Simulation summary

When AcScO3 (R-3c) is calculated with DD-r²SCANH with spin-orbit coupling, the theoretical VBM–CBM gap is 6.60 eV. When Ag2CdCl4 (Imma, No. 74) is calculated with r²SCAN+rVV10, the net magnetic moment μ is 0.00 μ_B/atom.